Calculated properties

MoCrIr6 [P4/mmm, No. 123] by r²SCAN => absorption of a small sphere in water (400 to 700 nm) 6.8 μm²/μm³, absorption of a small sphere in water (700 to 1350 nm) 3.1 μm²/μm³
MgCoRuGe [F-43m] by r²SCAN => absorption of a small sphere in water (400 to 700 nm) 19 μm²/μm³, absorption of a small sphere in water (700 to 1350 nm) 5.5 μm²/μm³
TiNbRhAu [P4mm, No. 99] by r²SCAN => absorption of a small sphere in water (400 to 700 nm) 14 μm²/μm³, absorption of a small sphere in water (700 to 1350 nm) 4.2 μm²/μm³
Ni3IrSi2 [Pmc21] by r²SCAN => absorption of a small sphere in water (400 to 700 nm) 14 μm²/μm³, absorption of a small sphere in water (700 to 1350 nm) 4.6 μm²/μm³
MgNb2Ir2 [P4/mbm, No. 127] by r²SCAN => absorption of a small sphere in water (400 to 700 nm) 11 μm²/μm³, absorption of a small sphere in water (700 to 1350 nm) 4.0 μm²/μm³
Nb2CoNi3 [P63/mmc, No. 194] by r²SCAN => absorption of a small sphere in water (400 to 700 nm) 12 μm²/μm³, absorption of a small sphere in water (700 to 1350 nm) 3.0 μm²/μm³
Sn2P [Cmcm, No. 63] by r²SCAN => absorption of a small sphere in water (400 to 700 nm) 7.7 μm²/μm³, absorption of a small sphere in water (700 to 1350 nm) 2.3 μm²/μm³
YSc2Ag3 [P4/mmm] by r²SCAN => absorption of a small sphere in water (400 to 700 nm) 30 μm²/μm³, absorption of a small sphere in water (700 to 1350 nm) 9.3 μm²/μm³
Ca2Pt4AgSn3 [P-4m2, No. 115] by r²SCAN => absorption of a small sphere in water (400 to 700 nm) 27 μm²/μm³, absorption of a small sphere in water (700 to 1350 nm) 5.9 μm²/μm³
Nd2Zn5Sn [Cmcm, No. 63] by r²SCAN => absorption of a small sphere in water (400 to 700 nm) 13 μm²/μm³, absorption of a small sphere in water (700 to 1350 nm) 5.3 μm²/μm³
Ta4NbRu [Cmmm] by r²SCAN => absorption of a small sphere in water (400 to 700 nm) 9.7 μm²/μm³, absorption of a small sphere in water (700 to 1350 nm) 4.1 μm²/μm³
MgIn2Sn6 [C2/m, No. 12] by r²SCAN => absorption of a small sphere in water (400 to 700 nm) 7.5 μm²/μm³, absorption of a small sphere in water (700 to 1350 nm) 3.6 μm²/μm³
Hf3Ru4Sn [Pmmm, No. 47] by r²SCAN => absorption of a small sphere in water (400 to 700 nm) 8.8 μm²/μm³, absorption of a small sphere in water (700 to 1350 nm) 3.5 μm²/μm³
NiIr8 [I4/mmm, No. 139] by r²SCAN => absorption of a small sphere in water (400 to 700 nm) 7.3 μm²/μm³, absorption of a small sphere in water (700 to 1350 nm) 1.8 μm²/μm³
Y6Pd5Sn [Cmmm, No. 65] by r²SCAN => absorption of a small sphere in water (400 to 700 nm) 27 μm²/μm³, absorption of a small sphere in water (700 to 1350 nm) 7.8 μm²/μm³
Y2Pd3Pt3 [Pmmm, No. 47] by r²SCAN => absorption of a small sphere in water (400 to 700 nm) 9.6 μm²/μm³, absorption of a small sphere in water (700 to 1350 nm) 5.8 μm²/μm³
ZrNi4Zn8 [I4/mmm, No. 139] by r²SCAN => absorption of a small sphere in water (400 to 700 nm) 17 μm²/μm³, absorption of a small sphere in water (700 to 1350 nm) 5.1 μm²/μm³
LaNiZn3 [Cmcm] by r²SCAN => absorption of a small sphere in water (400 to 700 nm) 18 μm²/μm³, absorption of a small sphere in water (700 to 1350 nm) 4.9 μm²/μm³
Fe2Si3 [P-3m1, No. 164] by r²SCAN => absorption of a small sphere in water (400 to 700 nm) 17 μm²/μm³, absorption of a small sphere in water (700 to 1350 nm) 8.5 μm²/μm³
Sc2ZnIn [Fm-3m, No. 225] by r²SCAN => absorption of a small sphere in water (400 to 700 nm) 16 μm²/μm³, absorption of a small sphere in water (700 to 1350 nm) 3.9 μm²/μm³
Y3Pd8Cu [R3m, No. 160] by r²SCAN => absorption of a small sphere in water (400 to 700 nm) 16 μm²/μm³, absorption of a small sphere in water (700 to 1350 nm) 5.8 μm²/μm³
Ba3CaPd8 [R3m, No. 160] by r²SCAN => absorption of a small sphere in water (400 to 700 nm) 16 μm²/μm³, absorption of a small sphere in water (700 to 1350 nm) 3.9 μm²/μm³
rock-salt InSe by r²SCAN => absorption of a small sphere in water (400 to 700 nm) 7.4 μm²/μm³, absorption of a small sphere in water (700 to 1350 nm) 26 μm²/μm³
Pd12SnSb3 [P4/mmm, No. 123] by r²SCAN => absorption of a small sphere in water (400 to 700 nm) 14 μm²/μm³, absorption of a small sphere in water (700 to 1350 nm) 3.5 μm²/μm³
GeP2 [Pa-3, No. 205] by r²SCAN => absorption of a small sphere in water (400 to 700 nm) 9.8 μm²/μm³, absorption of a small sphere in water (700 to 1350 nm) 6.0 μm²/μm³
Y4PtSe3 [I4/mmm] by r²SCAN => absorption of a small sphere in water (400 to 700 nm) 16 μm²/μm³, absorption of a small sphere in water (700 to 1350 nm) 13 μm²/μm³
Pd2Ag2AuIn2 [C2/m, No. 12] by r²SCAN => absorption of a small sphere in water (400 to 700 nm) 23 μm²/μm³, absorption of a small sphere in water (700 to 1350 nm) 3.0 μm²/μm³
ZrPd3Au4 [Immm, No. 71] by r²SCAN => absorption of a small sphere in water (400 to 700 nm) 12 μm²/μm³, absorption of a small sphere in water (700 to 1350 nm) 4.7 μm²/μm³
Pd9Cu3B5 [P-62m, No. 189] by r²SCAN => absorption of a small sphere in water (400 to 700 nm) 17 μm²/μm³, absorption of a small sphere in water (700 to 1350 nm) 4.2 μm²/μm³
Y2Cd3Pb3 [Pmmm, No. 47] by r²SCAN => absorption of a small sphere in water (400 to 700 nm) 16 μm²/μm³, absorption of a small sphere in water (700 to 1350 nm) 3.4 μm²/μm³
Au12Zn3Al [P4/mmm, No. 123] by r²SCAN => absorption of a small sphere in water (400 to 700 nm) 25 μm²/μm³, absorption of a small sphere in water (700 to 1350 nm) 1.7 μm²/μm³
Tm2Mo2C3 [C2/m, No. 12] by r²SCAN => absorption of a small sphere in water (400 to 700 nm) 14 μm²/μm³, absorption of a small sphere in water (700 to 1350 nm) 6.1 μm²/μm³